According to r²SCAN+rVV10, the band of the antisymmetric deformation of CH3 bonded to Si (2 modes per cell) at the reacting site before the step F* + SiMe3* → SiMe3F (earlier: SiMe3F dissociates at its bond to F) on adsorbate-free Mo(110) (1.1 nm² cell) (remark: such values missed their lab check in r2SCAN+rVV10) has an intensity-weighted average harmonic wavenumber of 1438 cm⁻¹ and a harmonic wavenumber ν̃ of the deuterated analogue (D instead of H) of 1039 cm⁻¹.
At the PBEsol level, the band of the Ru-O stretch of O bonded to C and Ru (2 modes per cell) at the reacting site before the step W(CO)5* → W(CO)4* + CO* (earlier: W(CO)6 dissociates at its bond to CO) on adsorbate-free Ru(0001) (1.0 nm² cell) (remark: such values missed their lab check in r2SCAN+rVV10) shows an intensity-weighted average harmonic wavenumber of 337 cm⁻¹.